1. tetragonal LiInI2(312) surface in I-42d, No. 122: r²SCAN+rVV10 (remark: perhaps lowered by a distortion) surface energy 0.18 J/m2
2. tetragonal Sr3Ga2O6(001) surface in I4/mmm, No. 139: the study of adsorption in HSE06+D4 (starting from r²SCAN's structures) (remark: at this coverage) adsorption energy of H by HSE06+D4 0.93 eV
3. triclinic SrHf7O15 in P-1, No. 2: HSE06 hybrid DFT calculated least direct gap 5.91 eV, calculated band gap with spin-orbit coupling 5.87 eV
4. GeS in R-3: r²SCAN+rVV10 formation energy -0.25 eV/atom [expt.: GeS (orthorhombic, Pnma): formation enthalpy = -0.358 eV/atom]
5. rhombohedral Sc2Hf5S13 in R3, No. 146: r²SCAN+rVV10 bulk modulus 44 GPa
6. triclinic Zn2Ti3Ta2O13 in P-1, No. 2: r2SCAN meta-GGA formation energy -2.88 eV/atom
7. orthorhombic In3N in Imm2, No. 44: r2SCAN meta-GGA formation energy 0.14 eV/atom
8. monoclinic SnVO4 in C2/c, No. 15: r2SCAN meta-GGA magnetic moment 0.00 μB/atom
9. ScGaTe2Se in Pnma, interstitial H: r²SCAN, against HSE06's band edges defect's donor level, below the conduction-band bottom 0.70 eV, defect's acceptor level, above the valence-band top 0.88 eV, defect's deepest level, from the nearer band edge 0.70 eV, formation energy of interstitial H⁺ at the valence-band top 0.92 eV
10. monoclinic Sr2EuBiO6 in P21/c, No. 14, helium in an interstitial position (He_i): r2SCAN meta-GGA (remark: in a cell of 20 atoms) binding energy of one added He atom -1.14 eV, volume that one added He atom takes up 4.2 Å³
11. monoclinic NH4Cu2Mg2Br7 in Pc, No. 7: HSEsol calculated band gap 3.53 eV
12. orthorhombic SiC2H3F3 in Pma2, No. 28: r²SCAN+rVV10 formation energy -1.48 eV/atom
13. monoclinic Li6AlTa24Se49 in Cm, No. 8: r²SCAN+rVV10 exfoliation energy 6.8 meV/Å²
14. trigonal Hf2Ru5Ga2(10-10) surface in P-3m1, No. 164: r2SCAN meta-GGA work function 4.05 eV
15. tetragonal Ti2MnCu2Cd2 in I4/mmm, No. 139: r2SCAN meta-GGA formation energy -0.10 eV/atom
16. TbCoP in P63/mmc, (11-24) surface, no spin: r2SCAN meta-GGA surface energy 1.57 J/m2
17. monoclinic MgIr3O6 in P21, No. 4: r2SCAN meta-GGA bulk modulus 239 GPa
18. rhombohedral Ru3Pt(0001) surface in R-3m, No. 166, sites: 2: RPA, on RPBE's structures adsorption energy of H in the RPA -0.14 eV
19. monoclinic Al2Si2O7(110) surface in C2/c, No. 15: r2SCAN meta-GGA surface energy 1.12 J/m2
20. LuHf2Pt3Sn2Bi in C2221, (100) surface: r2SCAN meta-GGA (remark: may be polar) surface energy 1.68 J/m2
21. Ni3Be in I4/mmm: r2SCAN meta-GGA bulk modulus 206 GPa
22. orthorhombic SrZn2O3 in Immm, No. 71: HSE06 hybrid DFT formation energy -1.90 eV/atom
23. cubic Ba2Ga6Sn9Sb2 in F-43m, No. 216: r²SCAN+rVV10 bulk modulus 44 GPa
24. hexagonal CaRh3Ga2(10-11) surface in P6/mmm, No. 191: r2SCAN meta-GGA work function 4.36 eV
25. Ca2Mg3AgAs4 in P-3m1: r2SCAN meta-GGA shear modulus 30 GPa, Young's modulus 76 GPa
26. hexagonal Laves phase zirconium dialuminide: r2SCAN meta-GGA density 4.57 g/cm³, energy above competing phases -53 meV/atom, states at Fermi level 0.32 per eV per atom [expt.: density = 4.56 g/cm³ (C14, MgZn2 type Laves phase, calculated from X-ray cell)]
27. trigonal Ba23HgSb8(BO3)8 in P3m1, No. 156: HSEsol calculated band gap 0.62 eV
28. MgHf5N6 in C2/m: r2SCAN meta-GGA density 12.19 g/cm³, energy above competing phases 22 meV/atom, cohesive energy 7.08 eV/atom, states at Fermi level 0.23 per eV per atom
29. orthorhombic LiZnScO3 in Pnma, No. 62: HSE06 hybrid DFT calculated least direct gap 4.89 eV
30. trigonal CuAu8As in P-31m, No. 162: DFT (PBEsol) calculated band gap 0.00 eV
31. orthorhombic LiMg2Hf2TaN6 in Fddd, No. 70: r2SCAN meta-GGA volume 10.8 Å³/atom
32. NiSiO3 in P21/c: r2SCAN meta-GGA magnetic moment 0.00 μB/atom